DFT results

| Compound | Symmetry | Theory | Result |
|---|---|---|---|
| Co4LaCaAs4 | P4/mmm | PBEsol | DOS within ~0.2 eV of EF 0.613 states/eV per atom; spin polarisation of the electronic states near the Fermi level 12.40 %; Hill shear modulus 50.26 GPa; modulus of elasticity (Hill average) 130.2 GPa; elastic tensor component C11 206.5 GPa; elastic tensor component C12 50.78 GPa |
| Ir2GaHf | Fm-3m | HSE06 | DOS within ~0.2 eV of EF 0.806 states/eV per atom; mean Fermi velocity ⟨vF⟩ 3.474 10⁵ m/s |